Computed values

At the DFT-LDA level, the (110) surface plane of zinc-blende boron phosphide [#216] (slab thickness = 9.6 Å) shows an electron affinity χ of 5.37 eV.
According to r²SCAN, neutral carbon at an interstitial site (C_{i}) in MgNi2Al [#225] (32-atom cell, μ_i = μ_i(pure element)) has a defect formation enthalpy ΔH_f of 2.20 eV.
According to N12, a zirconium-on-vanadium substitution (Zr_{V}) in A15 V3Ir (sublattice concentration 1/24) has an electronic DOS in a window of about ±0.4 eV centered on the Fermi energy of 0.891 states/eV per atom.
At the PET-OMAD-S (machine-learned potential) level, the neutral nitrogen vacancy (V_{N}) in HfZr3CN3 [#221] (32-atom cell, μ_i = μ_i(pure element)) shows a defect formation enthalpy ΔH_f of 3.68 eV.
At the WC level, the (001) surface of Na4SnSe4 [P-421c] (10.9 Å film) shows a computed band gap of 1.65 eV. Measurements on bulk Na4SnSe4 (tetragonal) find a band gap of 2.17 eV (single crystal).
At the r²SCAN+rVV10 level, a neutral nickel-on-germanium antisite defect (Ni_{Ge}) in YNiGe [#62] (simulation box of 24 atoms) shows an electronic DOS in a window of about ±0.4 eV centered on the Fermi energy of 0.589 states/eV per atom.
According to PBE0-1/3, CsBr3 [R-3m] has a computed largest spacing between adjacent energy levels near the Fermi level of 4.764 eV and a computed energy gap between occupied and unoccupied states of 4.764 eV.
At the r²SCAN level, MnCo4Ga5 [#123] shows a magnetization M of 0.46 Bohr magnetons per atom.
According to PET-OMat-S (machine-learned potential), a neutral tin interstitial (Sn_{i}) in Sn3Si4 [#12] (Si-rich limit, 42-atom supercell) (remark: doubtful: the cell, or its vacuum, may be too small for this result) has a defect formation enthalpy ΔH_f of 2.16 eV.
According to r²SCAN+SOC, Ca4SnP [#123] (remark: doubtful: it includes the strain energy of another functional's geometry) has a heat of formation of -0.88 eV atom⁻¹.
At the SCAN+rVV10 level, La6In2Au10Ag3Ga9 [#5] (small pair separation) shows an electronic DOS in a window of about ±0.4 eV centered on the Fermi energy of 0.466 states/eV per atom.
At the AM05 level, the neutral magnesium vacancy (V_{Mg}) (next to 1 Ir, 3 Mg and 3 Pd) in Mg6IrPd2 [#164] (simulation box of 36 atoms) shows an electronic DOS in a window of about ±0.4 eV centered on the Fermi energy of 0.399 states/eV per atom.